Computed values

formula	space group	system	method	calculated band gap [eV]
Mn2PbBr6	#12	-	rVV10	1.58
V2ZrHfSe8	#12	two-dimensional (2D) nanosheet, 2 layers	HSE12s	0.00
Hf2CN	P4/nmm	-	HSE03+SOC	0.00
GaInCa3	#63	-	HLE17	0.00
Ti4ZnGeC2	P-6m2	(11-20) surface, 7.6 Å film	r²SCAN	0.00
CaKAs	#129	-	r²SCAN	1.90
InSr3O	#221	-	vdW-DF-cx	0.00
TaYSe4	#15	-	HSE	0.62
CaKSbI6	#149	(11-20)-oriented surface, 7.8 Å film	GGA-PBEsol	2.28
FeP	#12	-	HSE	0.00
In2GaSb3	C2/m	(110) surface, 8.6 Å film	HISS	0.00
Al2YbGe2	#164	-	r2SCAN+SOC	0.00